First-principles data

TiCuAl [P-6m2, No. 187] by PET-OMat-S (machine-learned potential) → bulk modulus 112 GPa
Ti3Fe5RuSi3 [Imm2, No. 44] by SevenNet-l3i5 (machine-learned potential) → bulk modulus 228 GPa
Zr3Te2Se [Cmcm, No. 63] by PET-OMat-S (machine-learned potential) → bulk modulus 95 GPa
ZrPt7Si2 [I4/mmm, No. 139] by MACE-MPA-0 (machine-learned potential) → bulk modulus 215 GPa
TaNb2Mo9 [Immm] by r2SCAN → bulk modulus 252 GPa
HfTiZnN [Cmcm, No. 63] by PBEsol → bulk modulus 170 GPa
YS2 [P21/c] by PET-MAD-S 1.6 (machine-learned potential) → bulk modulus 84 GPa
Ti2V2N [P4/mmm, No. 123] by HSE06 → bulk modulus 215 GPa
In2GaAl2Sb5 [I-4m2, No. 119] by PET-OMAD-S+D3(BJ) (machine-learned potential) → bulk modulus 51 GPa
W2CoPt5 [Amm2, No. 38] by MACE-MPA-0 (machine-learned potential) → bulk modulus 290 GPa
ZrTiTaGe2 [Cmmm, No. 65] by HSE06 → bulk modulus 164 GPa
CaCdI4 [C2/m, No. 12] by rVV10 → bulk modulus 18 GPa